DFT results

We ran HSE06-D3(BJ)//r2SCAN+rVV10 with a ωB97M-V cluster correction on the reaction N-Zr(NEtMe)3* + N2H4 → N-Zr(NEtMe)2(NHNH2)* + HNEtMe (co-reactant's ligand exchange; following N-H* + Zr(NEtMe)4 → N-Zr(NEtMe)3* + HNEtMe; the grafted Zr is bonded to one NH and one NH2 of the surface) on NH2/NH-terminated β-Si3N4(0001) (6.0 and 6.0 nm⁻², respectively) (slab area 1.50 nm² per cell) (remark: r2SCAN+rVV10 missed its lab check on barriers) and found that its forward barrier from the adsorbed state is 1.33 eV, its transition-state energy relative to the separated reactants is 0.55 eV and its reverse barrier from the adsorbed products is 0.34 eV.